orthorhombic Ag3BiSe4 (space group Pmn21) by r2SCAN meta-GGA -> DOS near EF (about ±0.4 eV) 0.526 states/eV per atom, total energy with respect to the Pc structure -19.15 meV atom⁻¹
trigonal Ni7PtSn8 (space group P-3m1), under uniaxial strain of -2.25% in the [1-100] direction, other dimensions fixed by HISS -> DOS near EF (about ±0.4 eV) 0.320 states/eV per atom, E_strain 5.356 meV atom⁻¹, σ_uniaxial (tensile > 0) -4.549 GPa
Ca2CoCuO4 (space group Immm), Immm order with 100% unlike pairs by r2SCAN meta-GGA -> DOS near EF (about ±0.4 eV) 0.281 states/eV per atom, degree of spin polarisation around EF -94.22 %, maximum local spin moment 2.363 μ_B
Pb3Nb2TiO9 (space group P-3m1), on the lattice of Ba3Nb2TiO9 by HSE06 hybrid DFT -> DOS near EF (about ±0.4 eV) 0.272 states/eV per atom
orthorhombic W3C (tritungsten carbide) (space group Pnma), cell parameters taken from Cr3C by DFT-LDA -> DOS near EF (about ±0.4 eV) 0.391 states/eV per atom
trigonal V4Se7S (space group P3m1), ferromagnetic by MS-PBEl -> DOS near EF (about ±0.4 eV) 0.449 states/eV per atom, degree of spin polarisation around EF 65.35 %, maximum local spin moment 1.335 μ_B
orthorhombic TiNbMo14 (space group Cmmm), uniaxial strain ε = -1.5% along [001] by r2SCAN meta-GGA -> DOS near EF (about ±0.4 eV) 0.543 states/eV per atom, σ_uniaxial (tensile > 0) -4.479 GPa
hexagonal Ta2IrAl3 (space group P63/mmc) by HSE06 hybrid DFT -> DOS near EF (about ±0.4 eV) 0.386 states/eV per atom
triclinic HfTiTa2Se2Te6 (space group P1) by r²SCAN+D3(BJ)-ATM -> DOS near EF (about ±0.4 eV) 0.517 states/eV per atom
triclinic PtNb2S6 (space group P1) by BEEF-vdW -> DOS near EF (about ±0.4 eV) 0.390 states/eV per atom
trigonal Nb4MoSi3C8 (space group P3m1), ε_biax = -0.8% in the (0001) plane by GGA-PBEsol -> DOS near EF (about ±0.4 eV) 0.460 states/eV per atom, E_strain 1.893 meV atom⁻¹, average in-plane stress (tensile positive) -2.937 GPa
monoclinic Cr3W6Mo2 (space group C2/m) by vdW-DF-C09 -> DOS near EF (about ±0.4 eV) 0.722 states/eV per atom
rhombohedral Ga7N2P2Sb3 (space group R3m) by WC -> DOS near EF (about ±0.4 eV) 0.119 states/eV per atom
Ti4BC (space group Imma), at 4 GPa by GGA-PBEsol -> DOS near EF (about ±0.4 eV) 0.685 states/eV per atom
orthorhombic AuSnBi (space group Fddd) by r2SCAN meta-GGA -> DOS near EF (about ±0.4 eV) 0.388 states/eV per atom
orthorhombic AlGaNAs (space group Pmm2), Pmm2 atomic arrangement with 67% mixed pairs by DFT-LDA -> DOS near EF (about ±0.4 eV) 0.147 states/eV per atom